Calculated properties

Calculations on selenium on the tungsten site in W3Se4S2 (P-6m2, hexagonal) (Wyckoff position 2h (1/3, 2/3, 0.32), at the chemical potential limit that most favours the defect) with r²SCAN+rVV10 with HSE06 band edges (remark: further charges may be stable; The perfect crystal gains by a distortion that a defect or a carrier set off in another calculation, so it is probably unstable at 0 K, and these numbers are for the undistorted form) yield a formation energy at the VBM for charge state 0 of 3.42 eV, a formation energy at the VBM for charge state -1 of 4.42 eV and a formation energy at the VBM for charge state -2 of 5.61 eV.
Calculations on Li on Ca's site in Ca2Al2Hf2O9 (Pbcn) with r²SCAN with HSE06 band edges (remark: further charges may be stable) yield a PL FWHM (300 K, electron capture, initial charge 0) of 0.76 eV.
With r²SCAN+rVV10, we obtain for a (010)-oriented Li2Nb4O11 surface (C2/m, monoclinic) (outermost layer Li2Nb4O11, subsurface Li2Nb4O11) an occupied surface-state level above the bulk VBM of 0.16 eV and an isotropic surface stress f (tensile positive) of 0.5 N/m.
With DFT (r2SCAN), we obtain for a (111)-oriented Fe14CoGe surface (Cmmm, orthorhombic) (outermost layer Fe7Ge, subsurface Fe7Co) a work function of 4.72 eV.
Calculations on a statistically disordered mixed crystal of Sc2S0.75Se2.25 (Fddd, orthorhombic) with hybrid DFT (HSE06) yield a calculated electronic band gap of 1.55 eV.
With r²SCAN+rVV10 with HSE06 band edges, we obtain for a magnesium atom occupying a bismuth lattice site in Bi2S6O21 (P-1, triclinic) (site multiplicity 2, Wyckoff letter i, coordinates 0.34, 0.41, 0.72) (remark: further charges may be stable) an unpaired electron count at charge 0 of 1 and an unpaired electron count at charge -1 of 0.00.
Calculations on a complex of a substitutional arsenic dopant and oxygen in an interstitial position in diamond cubic Si (Fd-3m, cubic) with hybrid DFT (HSE06) yield an E_bind (p-type limit, E_F = E_v, isolated defects minus complex) of 0.15 eV, an E_bind (E_F = E_v + E_g/2, isolated defects minus complex) of 0.15 eV, an E_bind (n-type limit, E_F = E_c, isolated defects minus complex) of 0.15 eV and an E_bind (neutral pair from neutral constituents, isolated defects minus complex) of 0.15 eV.
Calculations on the (-212) surface of Ge7Si25 (P1) (ending in Ge5Si11 over Ge2Si14, from the bulk band edges) with DFT (r2SCAN) yield an ionization potential of 5.11 eV.
Calculations on a (010)-oriented CaBi2F12 surface (P-1, triclinic) (outermost layer 2 F, subsurface Bi, 4 F and Ca, from the bulk band edges) with hybrid DFT (HSE06) yield an ionization potential of 12.76 eV.
Calculations on a (10-10)-oriented B8 BaO surface (outermost layer Ba, subsurface 2 O, from the bulk band edges) with hybrid DFT (HSE06) yield an ionization potential of 2.35 eV. In the lab, BaO (Fm-3m) shows an ionisation energy of 5 eV (photoemission threshold).
Calculations on a tellurium atom occupying an antimony lattice site in sarabauite (CaSb10O10S6) (8f site at (0.23, 0.41, 0.13)) with r²SCAN with HSE06 band edges (remark: The perfect crystal gains by a distortion that a defect or a carrier set off in another calculation, so it is probably unstable at 0 K, and these numbers are for the undistorted form) yield a no-phonon line energy for hole trapping by the defect in charge state 0 of 1.31 eV, a d_FC (hole capture, initial charge state 0) of 0.97 eV, a mean phonon energy E_ph for capture of a hole by the 0 charge state of 15 meV, a Huang–Rhys factor (lower bound) for hole capture in the 0 charge state of 66.7 and a classical barrier ΔE_b for non-radiative hole capture in the 0 charge state of 0.03 eV.
Calculations on GaSnSe (R-3m, rhombohedral) with r²SCAN+rVV10 yield a single-layer work function Φ of 4.41 eV, a monolayer thickness excluding van der Waals radii of 8.48 angstrom, a strain ε of the layer when freed from the bulk of 0.0 %, a bulk layer spacing d of 11.68 angstrom and a d_min (interlayer, atom to atom) of 3.96 angstrom.
Calculations on a sulfur atom occupying a chlorine lattice site in Hg2PBrCl (C2/m, monoclinic) with hybrid DFT (HSE06) yield a charge-state transition level (3+/+) referenced to the VBM of 0.29 eV, a charge-state transition level (3+/+) under the CBM of 1.85 eV, a charge-state transition level (+/-) referenced to the VBM of 0.90 eV and a charge-state transition level (+/-) under the CBM of 1.23 eV.
Calculations on an aluminum atom occupying a magnesium lattice site in corundum-type Mg4Nb2O9 (4d site at (1/3, 2/3, 0.31)) with r²SCAN with HSE06 band edges (remark: further charges may be stable) yield a no-phonon line energy for hole trapping by the defect in charge state 0 of 4.25 eV, a d_FC (hole capture, initial charge state 0) of 1.06 eV, a mean phonon energy E_ph for capture of a hole by the 0 charge state of 73 meV, a Huang–Rhys factor (lower bound) for hole capture in the 0 charge state of 14.5, a classical barrier ΔE_b for non-radiative hole capture in the 0 charge state of 2.41 eV and a peak photon energy emitted if hole capture by the 0 charge state is radiative of 3.19 eV.
Calculations on a selenium atom occupying a phosphorus lattice site in 2-MnP4 (site multiplicity 2, Wyckoff letter i, coordinates 0.3, 0.65, 0.42) with r²SCAN with HSE06 band edges (remark: further charges may be stable) yield an emission FWHM at 300 K for hole capture in charge state 0 of 0.32 eV.
Calculations on a (001)-oriented Sc4Se3S2 surface (C2/m, monoclinic) (outermost layer S, subsurface Sc) with DFT (r2SCAN) yield a work function of 3.91 eV.